Calculated properties

Within r2SCAN meta-GGA, Al3 Bi1 In1 P3 (space group P3m1) is found to have an E<sub>f</sub> of -0.37 eV/atom.

Within DFT-LDA, Ga3 Mo3 Nb3 Sc1 Ti2 (space group Cmm2) (remark: doubtful: it includes the strain energy of another functional's geometry) is found to have an E<sub>f</sub> of -0.30 eV/atom.

Cu1 Ga2 Pt1 Sr1 (space group I-4m2) was studied in r2SCAN meta-GGA, where its E<sub>f</sub> equals -0.60 eV/atom.

F6 Li1 Sr1 Zn1 (space group P312) was studied in revTPSS (remark: doubtful: it includes the strain energy of another functional's geometry), where its E<sub>f</sub> equals -2.66 eV/atom.

Within MACE-MPA-0 (machine-learned potential), Al1 Ba2 O5 Tl1 (space group Imma) is found to have an E<sub>f</sub> of -2.39 eV/atom.

Within r2SCAN+D3(BJ)-ATM, I4 In1 Na1 Rb2 (space group P2/m) (remark: doubtful: it includes the strain energy of another functional's geometry) is found to have an E<sub>f</sub> of -1.52 eV/atom.

Within r2SCAN meta-GGA, ordered In<sub>0.75</sub>Ga<sub>0.25</sub>N (space group R-3m) is found to have an E<sub>f</sub> of 0.06 eV/atom.

Within PET-MAD-S 1.6 (machine-learned potential), Zr3Cu4Ge2 (space group P-62m) is found to have an E<sub>f</sub> of -0.54 eV/atom.

Within revTPSS, C1 Ge4 Si1 (space group Cm) (remark: doubtful: it includes the strain energy of another functional's geometry) is found to have an E<sub>f</sub> of 0.29 eV/atom.

Within HSE06 hybrid DFT, Al4 La1 Ti5 (space group P4/mmm) (remark: doubtful: it includes the strain energy of another functional's geometry) is found to have an E<sub>f</sub> of -0.14 eV/atom.

Within PET-OMat-S (machine-learned potential), Ga1 Si3 Y4 (space group Cm) is found to have an E<sub>f</sub> of -0.82 eV/atom.

Within DFT (PBEsol), N3 Ti2 Y1 (space group P-3m1) is found to have an E<sub>f</sub> of -1.81 eV/atom.

Within r2SCAN+D3(BJ), C1 N2 O1 S2 (space group P2<sub>1</sub>2<sub>1</sub>2<sub>1</sub>) (remark: doubtful) is found to have an E<sub>f</sub> of 0.14 eV/atom.

Ag1 Ga1 Hf4 (space group I422) was studied in AM05, where its E<sub>f</sub> equals -0.17 eV/atom.

Within DFT (PBEsol), Au1 Ga1 Hf4 N2 (space group P-6m2) is found to have an E<sub>f</sub> of -1.20 eV/atom.

Within HSE06 hybrid DFT, ordered Ba<sub>0.5</sub>Sr<sub>0.5</sub>MgSi<sub>0.25</sub>Ge<sub>0.75</sub> (space group I4mm) is found to have an E<sub>f</sub> of -0.56 eV/atom.